Crystal	Symmetry	System	Theory	Remark	Result
α-cristobalite SiO2(101) slab with 4.9 single Si–OH groups per square nanometer of surface	-	reaction O-H* + O-Ta(NMe2)4* → (O)2Ta(NMe2)3* + HNMe2 (later ligand exchange; following O-H* + Ta(NMe2)5 → O-Ta(NMe2)4* + HNMe2; the grafted Ta is bonded to one O of the surface), simulation box cross-sectional area: 1.63 nm2	HSE06-D3(BJ)//r2SCAN+rVV10	not checked against measurements	reaction energy (to the separated products) -0.27 eV; reaction energy (to the separated products, at the best site found) -0.35 eV; reaction energy (to the adsorbed products, before desorption) -0.79 eV; desorption energy of the gaseous product 0.53 eV
interstitial H at the (101) twin boundary in monoclinic HfO2	-	charge +1, GB area of 0.82 nm² per solute atom	DFT (r2SCAN)	not checked against measurements; no finite-size charge correction	segregation energy from an interstitial site in bulk HfO2 (negative if bound) (most stable site) -0.15 eV
TiN(001)/amorphous ZrO2/TiN(001) with an excess of 5.2 O atoms nm⁻²	-	N atom (bonded to 6 Ti at 2.07 to 2.15 Å; 3.0 Å from the defect's centre; 2.2 Å into the electrode from the electrode's other outer plane) at O on N's site (4.3 Å into the electrode from the electrode's outer plane) in a stack	LAK ΔSCF on r2SCAN geometries	atoms' shifts narrowly missed their lab check; one small model of the interface	core-level N 1s binding-energy shift (relative to the same atom without the defect) 0.14 eV
ZrCl4 adsorption on GaN(0001) with F coverage of three quarters relative to the top Ga atoms	-	adsorbed as the whole molecule, 0.95 per square nanometre	r2SCAN+rVV10	not checked against measurements; the slab has an unscreened polarization field; a bond of the surface opens	adsorption energy (negative if bound) -3.09 eV
N dangling bond (backed by two Si and one Ga) near the interface of Si3N4 on the polar faces of Al0.25Ga0.75N	-	1.3 Å inside a-Si3N4, from interface 1, the metal face (0001) of Al0.25Ga0.75N against Si3N4	hybrid DFT (HSE06)	one site in one model; the carrier is trapped on other atoms nearby; involves a charge at which the stack's own anions bond to each other; this method missed its lab check	effective correlation energy U (charge 0) 0.07 eV
distorted form of the adsorbate-free c-TaN(100) surface	-	Cl atom (bonded to Si, and to Ta of the surface; Cl-Si 2.50 Å, Cl-surface Ta 2.52 Å; one of 3 alike) of intact adsorbed Si2Cl6, θ = 0.65 nm⁻²	PBEsol ΔSCF on r2SCAN+rVV10 geometries	not checked against measurements; the thin slab distorts; the surface is metastable, as it has a lower form; partly dissociated, with a bond stretched by over 18%; the slab is probably too thin, so it may be 0.4 eV off	core-level Cl 2p3/2 binding-energy shift (relative to Cl bonded to Si in gaseous Si2Cl6, after adding the adsorbate-free surface's work function) -3.89 eV
subsurface O interstitial in Ti5Si3(0001) (Si/Ti termination)	-	2.1 O atoms/nm², lowest-energy site within 2.15 Å below the surface	rev-vdW-DF2	-	vibrational frequency of O in the fixed host (lowest of three modes) 389 cm⁻¹; vibrational frequency of O in the fixed host (middle of three modes) 413 cm⁻¹; vibrational frequency of O in the fixed host (highest of three modes) 414 cm⁻¹
aniline adsorbed on bare Si(111), with adatoms and rest atoms (2×2)	-	adsorbed as the whole molecule, 0.65 per square nanometre	r2SCAN+rVV10	this method missed its lab check	adsorption energy (negative if bound) -1.24 eV
In-Ga-Zn oxide (amorphous, 1:3:2 metal atomic ratio)	-	metal atom (of those within 4 Å) whose 1s level changes most at interstitial H (charge +1)	DFT (r2SCAN)	such values missed their lab check; a learned potential made the glass; some sites include a lasting rearrangement of the glass	size of the quadrupole coupling C_Q of ⁶⁷Zn (mean over 15 sites where that is Zn) 28.0 MHz; size of the quadrupole coupling C_Q of ⁶⁷Zn (lowest of 15 sites where that is Zn) 16.1 MHz; size of the quadrupole coupling C_Q of ⁶⁷Zn (highest of 15 sites where that is Zn) 51.7 MHz; scatter (1σ) of the size of the quadrupole coupling C_Q of ⁶⁷Zn (over 15 sites where that is Zn) 11.0 MHz; size of the quadrupole coupling C_Q of ⁷¹Ga (mean over 15 sites where that is Ga) 17.4 MHz; size of the quadrupole coupling C_Q of ⁷¹Ga (lowest of 15 sites where that is Ga) 5.6 MHz
HCOOH on CH2CHCH2-precovered Mo(110) (2.7 CH2CHCH2/nm²)	-	slab area 1.12 × 10⁻¹⁴ cm² per cell	r2SCAN+rVV10//rev-vdW-DF2	the same calculation in rev-vdW-DF2 missed its lab check on clean surfaces	adsorption energy (negative if bound) -1.74 eV; change in adsorption energy from the clean surface (positive if weaker) 0.19 eV
a-Si2N2O (1.7 NH2 nm⁻², 3.4 OH nm⁻², 3.4 NH nm⁻²)	-	etch step (*O)Si(OH)3 + H2O(g) + H2O(g) → *OH + H2O(g) + Si(OH)4(g) (H2O breaking the last Si-O back bond, with a second H2O as the proton's relay; once the site has reacted with 2 H2O), reacting Si initially has O nearest neighbors at 1.62, 1.63, 1.63 and 1.68 Å and loses its bond to the one at 1.68 Å, 1.18 nm² cell	r2SCAN+rVV10	this method missed its lab check on barriers; a higher saddle may lie on the way; its edge-sharing tetrahedra may be unusually reactive; one patch of a glass that a learned potential made; one site of one small amorphous model; the saddle covers only a later part of the step; the surface is metastable, as it has a lower form	activation barrier (from the adsorbed state) 1.41 eV; transition-state energy (relative to the separated reactants) -0.10 eV
A-lanthanum(III) oxide	-	Zr_La-F_O complex, charge +1, spin 1/2, on the O site with 6 La at a mean 2.73 Å, about C1 symmetry, nucleus: F with 5 La at 2.62 to 2.92 Å and 2 O at 2.95 to 3.00 Å, part of the defect, 3.32 Å from the atom with the most spin	PBEsol on HSE06 geometries	in a test radical the isotropic part was over 25% off the all-electron value	isotropic ¹⁹F hyperfine coupling a 11.8 MHz; axial ¹⁹F hyperfine coupling b (A∥ = a + 2b) 1.57 MHz
the reaction dmap* + H2O2* → Hdmap* + OOH* on Cu(111)	-	Hdmap: 1-dimethylamino-2-propanol, dmap: 1-dimethylamino-2-propoxide	rev-vdW-DF2	this method missed its lab check; the top lies below the separated reactants or products	activation barrier from the separately adsorbed reactants 0.13 eV
monoclinic ZrO2(-111) hydroxylated to 4.5 bridged OH groups/nm²	-	Br atom (bonded to Hf, and to Zr of the surface; accepting an H bond from O; one of 2 alike) of intact adsorbed HfBr4, θ = 0.75 nm⁻²	PBEsol ΔSCF on r2SCAN+rVV10 geometries	not checked against measurements; a bond of the surface opens	core-level Br 3d5/2 binding-energy shift (relative to Br bonded to Hf in gaseous HfBr4) -2.42 eV
the aqueous oxidation of the Si-Ge bond of Si(OH)3-GeH3 (a cluster model of SiGe) by H2O2 with NH3	-	3 further explicit waters, etchant at 1 mol/L, its parts already together, multistep oxidation	ωB97M-V/C-PCM//B3LYP-D4	this method missed its lab check; ωB97M-V's barriers for Ge and SiGe are far above those from measured etch rates	Gibbs energy barrier at 25 °C (largest rise from the reactants or any minimum reached first) 57.6 kJ/mol; log10 of the Eyring rate per bond in s⁻¹ (25 °C, 1 mol/L of preassociated etchant) 2.7
gas-phase conversion of MoOCl2F2 to MoOClF3 via protonolysis by HF with release of HCl	-	-	ωB97M-V//ωB97X-D3(BJ)	this method missed its lab check on activation energies	activation enthalpy at 298 K (from separated reactants, singlet path) 19.3 kJ/mol
Ge(111):H (1 H per top Ge)	-	etch step (*Ge)2Ge(OH)2 + H2O(g) + NH3(g) → (*Ge)Ge(OH)3 + *GeH + NH3(g) (H2O breaking the Ge-Ge back bond, with NH3 as the proton's relay; once the site has reacted with 1 H2O), simulation box with 1.25 nm² in-plane area	HSE06-D3(BJ)//r2SCAN+rVV10	r2SCAN+rVV10 missed its lab check on barriers; a higher saddle may lie on the way; the saddle covers only a later part of the step	activation barrier (from the adsorbed state) 2.11 eV; transition-state energy (relative to the separated reactants) 1.16 eV
bilayer of GaSe-type Ga2SSe (S-Ga-Ga-Se from the bottom) on HfS2 midway between AbC AccA and AbC BaaB stacking	-	anion positions in capital letters, lowest plane first, strained to remove the lattice mismatch	optB86b-vdW	not checked against measurements	electrostatic potential step (vacuum above minus below) 264.2 mV
beta-gallia	C2/m	V_O-Zn_Ga complex, charge 0, spin 1/2, on the O site with 3 Ga at a mean 1.91 Å and the Ga site with 6 O at a mean 2.00 Å, about C1 symmetry, nucleus: O with 4 Ga at 1.88 to 2.07 Å, 1.88 Å from the atom with the most spin	PBEsol on HSE06 geometries	this charge is never the stable one	isotropic ¹⁷O hyperfine coupling a -37.0 MHz; axial ¹⁷O hyperfine coupling b (A∥ = a + 2b) -5.87 MHz; quadrupole coupling eQVzz/h of ¹⁷O -2.71 MHz; net spin on the atom (in its Voronoi cell) 0.039 electrons
hafnium zirconate	Pc	S_O, at an O site coordinated by 2 Hf and 1 Zr (mean distance 2.11 Å), magnetic moment 1 μB in charge state +1 and 0 μB in charge state 0	HISS	one charge is never the lowest (negative U); such values missed their lab check	relaxation energy (charge +1, from the geometry of charge 0) 1.00 eV; Huang Rhys factor (charge +1, from the geometry of charge 0) 28; effective phonon energy (charge +1, along the +1/0 configuration coordinate) 30 meV; relaxation energy (charge 0, from the geometry of charge +1) 1.07 eV; Huang Rhys factor (charge 0, from the geometry of charge +1) 30; effective phonon energy (charge 0, along the +1/0 configuration coordinate) 30 meV
In-Ga-Zn oxide (amorphous, 1:1:4 metal atomic ratio)	-	O atom (bonded to 1 Ga and 3 Zn; to 1 Ga and 2 Zn without the defect; 3.44 Å from the defect) at interstitial H (charge +1; as a hydroxyl; nearest metals Zn at 2.4 Å, Zn at 2.4 Å, Zn at 2.5 Å, Zn at 2.7 Å and In at 2.7 Å)	LAK on r2SCAN geometries	such values missed their lab check; a learned potential made the glass	quadrupole coupling C_Q of ¹⁷O 1.60 MHz
surface-hydroxylated anatase TiO2(001) (4.7 OH_t/nm²)	-	C atom (in C4H10AlO; bonded to 3 H and Al) of the adsorbed product of the step O-H* + AlMe2(OiPr) → O-AlMe(OiPr)* + CH4, θ = 0.78 nm⁻²	HSE06 ΔSCF on r2SCAN+rVV10 geometries	not checked against measurements; the real surface's full reconstruction is left out; the product may have lower forms	core-level C 1s binding-energy shift (relative to C bonded to 3 H and Al in gaseous AlMe2(OiPr)) -0.94 eV
hydroxylated w-ZnO(10-10), 3.0 OH_t + 3.0 OH_b + 3.0 H2O per nm²	-	C atom (in CHO2; bonded to H and 2 O) of reacted HCOOH (split into CHO2 (on Zn) and H (on O)), θ = 0.75 nm⁻²	r2SCAN+rVV10	other products may be lower	bond length C-H 1.11 Å; shortest bond length C-O 1.25 Å; longest bond length C-O 1.26 Å; height above the adsorbate-free surface's top heavy atom 1.0 Å
additional F atom in a-W36Si14N50	-	in one cell, at the most stable site, with nearby atoms Si 1.62, Si 2.47, N 2.53 Å away	DFT (r2SCAN)	a most stable site has a host atom moved to another place, and a lower one may have been missed; a learned potential made the glass	vibrational frequency of F in the fixed host (lowest of three modes) 207 cm⁻¹; vibrational frequency of F in the fixed host (middle of three modes) 261 cm⁻¹; vibrational frequency of F in the fixed host (highest of three modes) 646 cm⁻¹